Simulation summary

formula  symmetry  system  method  remark  result
Sr3As4  Fdd2  -  ensemble Monte Carlo (on r2SCAN's valleys corrected by HSE06)  -  drift velocity of electrons at 20 kV/cm 0.198 10⁷ cm/s
Cs2GeSe3  C2/m  bands: hse06, direction: fastest, kelvin: 300, field: 20, length: 50, alpha: 0.52  ensemble Monte Carlo (on r2SCAN's valleys corrected by HSE06, with an input set by hand)  with an input chosen by hand  drift velocity of electrons at 20 kV/cm 0.0135 10⁷ cm/s; mean energy of electrons at 20 kV/cm 0.041 eV; mean velocity of electrons over their first 50 nm at 20 kV/cm 0.01 10⁷ cm/s; electron mobility along the field by Monte Carlo 7 cm²/(V s)
InSiTe  R-3m  -  ensemble Monte Carlo (on r2SCAN's valleys corrected by HSE06)  -  drift velocity of electrons at 20 kV/cm 0.677 10⁷ cm/s
K2GeSe3  P-1  -  ensemble Monte Carlo (on r2SCAN's valleys corrected by HSE06)  with couplings borrowed from higher states  drift velocity of electrons at 20 kV/cm 0.0251 10⁷ cm/s